DFT results

## VSnO₄ [Cmmm, no. 65], (1 0 0) face, film thickness 13.0 Å
DFT-PBEsol results
ionisation energy: 6.54 eV

## niobium subcarbide [P-3m1, no. 164], (10-10) face, film thickness 10.8 Å
MACE-MPA-0 (machine-learned potential) results
surface energy γ: 2.72 J m⁻²

## Fe₂CoNi [P4/mmm, no. 123], (1 1 0) face, film thickness 4.1 Å
DFT-PBE results
N(E) within ~0.2 eV of E_F: 0.718 states/eV per atom
spin polarisation in the vicinity of the Fermi level: -59.75 %
maximum local spin moment: 2.932 Bohr magnetons

## MoRu [P-6m2], neutral Mo-on-Ru antisite, 36-atom cell
DFT-PBE results
N(E) within ~0.4 eV of E_F: 1.017 states/eV per atom